First-principles data

D03 Fe3Ga, at 5 GPa by DFT (r2SCAN) -> mean density of states in a window of roughly ±0.2 eV centred on EF 0.919 states/eV per atom, average electron speed at the Fermi level 2.973 10⁵ m/s, spin polarization P close to the Fermi level -62.07 %, maximum local spin moment 2.501 μB [experiment: Fe3Ga (Fm-3m) at ambient pressure: ordered moment = 1.5 μB (for Fe, 298 K, site A)]
GeC7 (P-43m) by HSEsol -> calculated Eg 3.34 eV
SnSi2Ge3 (P3m1) by PBE+SOC -> mean density of states in a window of roughly ±0.2 eV centred on EF 0.028 states/eV per atom
Ba2Co3P4 (Ibam) by DFT-PBE -> heat of formation -0.79 eV atom⁻¹
GaBAsSb (P3m1) by DFT-PBE -> heat of formation 0.21 eV atom⁻¹
Hg2BiBr (R-3m) by DFT (r2SCAN) -> mean density of states in a window of roughly ±0.2 eV centred on EF 0.413 states/eV per atom, average electron speed at the Fermi level 6.314 10⁵ m/s
Mo3WSe8 (Pmm2) by PBE0 -> calculated Eg 1.95 eV
Hf4ZrN5 (R-3m), +2% biaxial strain in the (010) plane by DFT-PBEsol -> c-axis length 39.80 Å, ρ 12.40 g cm⁻³, average nearest-neighbor distance 2.248 Å, minimum distance from Hf to its nearest neighbors 2.224 Å, largest Hf–ligand distance in the first coordination shell 2.299 Å, lattice strain perpendicular to the (010) planes -1.342 %